MnTe₂ (space group Cmcm, no. 63) | HSE03 | largest local spin magnetic moment μ_spin: 4.069 Bohr magnetons; vs observed: MnTe2 (cubic, Pa-3): ordered moment = 5 μB (for Mn, 4.2 K)
Ta₂O₅ (space group Cmmm, no. 65), tantalum-site rhenium, 1 in every 8 substituted | r²SCAN (remark: doubtful: differences from other cells or methods may come from unequal k-meshes, smearings or other settings) | largest local spin magnetic moment μ_spin: 0.966 Bohr magnetons